Computed values

At the LDA level, a (11-20) slab of TiWC<sub>2</sub> (titanium tungsten carbide) (space group R-3m) (d<sub>slab</sub> = 6.0 Å) shows a nearest-neighbor distance averaged over all atoms of 2.040 Å, a film thickness t from the outermost nuclear positions of 4.585 Å and a shortest interatomic distance of 1.988 Å.
According to PBE, the (001) surface of Hf2ZrC3 (space group Immm) (19.8 Å film) has a nearest-neighbor distance averaged over all atoms of 2.287 Å, a film thickness t from the outermost nuclear positions of 18.07 Å and a shortest interatomic distance of 2.180 Å.
According to PBE, a (10-10) slab of δ′-NbN (space group P6<sub>3</sub>/mmc) (d<sub>slab</sub> = 7.7 Å) has a nearest-neighbor distance averaged over all atoms of 2.156 Å, a film thickness t from the outermost nuclear positions of 6.455 Å and a shortest interatomic distance of 2.127 Å.
According to PBE+D3(BJ), a freestanding sheet of ordered MoS<sub>0.5</sub>Se<sub>1.5</sub> (space group P2<sub>1</sub>/m) (1 layer thick) has a nearest-neighbor distance averaged over all atoms of 2.465 Å, a distance between the outermost atomic planes of 3.402 Å, a unit cell dimension a of 3.247 Å and a unit-cell parameter b of 5.620 Å.
At the PBE level, the (11-20) surface of Hf4N3 (space group R3m) (8.0 Å film) shows a nearest-neighbor distance averaged over all atoms of 2.140 Å, a film thickness t from the outermost nuclear positions of 6.414 Å and a shortest interatomic distance of 2.036 Å.
At the r2SCAN level, a (010) slab of ordered Hf<sub>0.8</sub>Zr<sub>0.2</sub>N (space group Immm) (d<sub>slab</sub> = 4.5 Å) shows a nearest-neighbor distance averaged over all atoms of 2.205 Å, a film thickness t from the outermost nuclear positions of 2.471 Å and a shortest interatomic distance of 2.157 Å.
According to PBE, a (11-20) slab of TiMoC (titanium molybdenum carbide) (space group P3m1) (d<sub>slab</sub> = 4.5 Å) has a nearest-neighbor distance averaged over all atoms of 2.039 Å, a film thickness t from the outermost nuclear positions of 2.995 Å and a shortest interatomic distance of 2.004 Å.
At the PBE+D3(BJ) level, a sheet of Mo3SSe5 (space group Cm) (2 layers) shows a nearest-neighbor distance averaged over all atoms of 2.484 Å, a distance between the outermost atomic planes of 9.729 Å and a mean interlayer distance of 6.324 Å.
According to LDA, the (11-20) surface of Ga2Al2PAs3 (space group R3m) (7.9 Å film) has a nearest-neighbor distance averaged over all atoms of 2.376 Å, a film thickness t from the outermost nuclear positions of 6.491 Å and a shortest interatomic distance of 2.304 Å.
At the r2SCAN level, a (110) slab of YScInN<sub>3</sub> (yttrium scandium indium nitride) (space group I4mm) (d<sub>slab</sub> = 4.7 Å) shows a nearest-neighbor distance averaged over all atoms of 2.227 Å, a film thickness t from the outermost nuclear positions of 2.458 Å and a shortest interatomic distance of 2.098 Å.
According to r2SCAN, a (11-20) slab of SnGeSSe (space group R3m) (d<sub>slab</sub> = 4.0 Å) has a nearest-neighbor distance averaged over all atoms of 2.540 Å, a film thickness t from the outermost nuclear positions of 2.120 Å and a shortest interatomic distance of 2.520 Å.
At the PBEsol level, a (100) slab of Cr-Co compound CrCo<sub>2</sub> (space group I4/mmm) (d<sub>slab</sub> = 9.8 Å) (remark: doubtful) shows a nearest-neighbor distance averaged over all atoms of 2.341 Å, a film thickness t from the outermost nuclear positions of 8.329 Å and a shortest interatomic distance of 2.223 Å.
At the PBEsol level, a (100) slab of Fe-Co-Ni compound Fe<sub>2</sub>Co<sub>4</sub>Ni (space group C2/m) (d<sub>slab</sub> = 14.9 Å) shows a nearest-neighbor distance averaged over all atoms of 2.421 Å, a film thickness t from the outermost nuclear positions of 14.01 Å and a shortest interatomic distance of 2.384 Å.
At the PBEsol level, a (11-20) slab of YScAl<sub>2</sub>N<sub>4</sub> (yttrium scandium aluminum nitride) (space group R-3m) (d<sub>slab</sub> = 6.2 Å) shows a nearest-neighbor distance averaged over all atoms of 1.947 Å, a film thickness t from the outermost nuclear positions of 5.344 Å and a shortest interatomic distance of 1.853 Å.
At the PBEsol level, a (11-20) slab of VN (vanadium nitride) (space group P6<sub>3</sub>mc) (d<sub>slab</sub> = 4.5 Å) shows a nearest-neighbor distance averaged over all atoms of 1.842 Å, a film thickness t from the outermost nuclear positions of 3.086 Å and a shortest interatomic distance of 1.826 Å.
According to PBE, a (110) slab of CrSi<sub>2</sub> (chromium silicide) (space group I4/mmm) (d<sub>slab</sub> = 6.5 Å) (remark: doubtful) has a nearest-neighbor distance averaged over all atoms of 2.434 Å, a film thickness t from the outermost nuclear positions of 4.413 Å and a shortest interatomic distance of 2.408 Å.
At the PBEsol level, the (11-20) surface of Al2PSb (space group R3m) (6.2 Å film) shows a nearest-neighbor distance averaged over all atoms of 2.426 Å, a film thickness t from the outermost nuclear positions of 4.926 Å and a shortest interatomic distance of 2.321 Å.
At the rev-vdW-DF2 level, a freestanding sheet of C (space group R-3m) (1 layer thick) shows a nearest-neighbor distance averaged over all atoms of 1.423 Å, a distance between the outermost atomic planes of 0.000 Å and a unit cell dimension a of 2.465 Å.
At the PBE level, a (11-20) film of GaAlPSb (about 8 Å thick (on the ordered crystal's own axes), with Bi for the outermost Sb) shows a nearest-neighbor distance averaged over all atoms of 2.446 Å, a distance between the outermost atomic planes of 7.557 Å and a minimum distance d<sub>min</sub> from a substitution site to any atom in the rest of the slab of 2.707 Å.
According to PBEsol, a (100) slab of ZrCuSiAs (space group P4/nmm) (d<sub>slab</sub> = 9.1 Å) has a nearest-neighbor distance averaged over all atoms of 2.514 Å, a film thickness t from the outermost nuclear positions of 7.701 Å and a shortest interatomic distance of 2.375 Å.
According to r2SCAN, a (010) slab of GaAlAsP (space group Cm) (d<sub>slab</sub> = 17.7 Å) has a nearest-neighbor distance averaged over all atoms of 2.375 Å, a film thickness t from the outermost nuclear positions of 16.34 Å and a shortest interatomic distance of 2.315 Å.
At the r2SCAN level, a (11-20) slab of AlB2-type LuB<sub>2</sub> (d<sub>slab</sub> = 9.6 Å) shows a nearest-neighbor distance averaged over all atoms of 2.040 Å, a film thickness t from the outermost nuclear positions of 8.424 Å and a shortest interatomic distance of 1.651 Å.
At the r2SCAN level, a (110) slab of MgAgAs-type ScAuSn (d<sub>slab</sub> = 11.5 Å) shows a nearest-neighbor distance averaged over all atoms of 2.756 Å, a film thickness t from the outermost nuclear positions of 9.659 Å and a shortest interatomic distance of 2.660 Å.
At the PBEsol level, a (100) slab of CaBGeP (space group P4/nmm) (d<sub>slab</sub> = 4.0 Å) shows a nearest-neighbor distance averaged over all atoms of 2.137 Å, a film thickness t from the outermost nuclear positions of 2.338 Å and a shortest interatomic distance of 1.832 Å.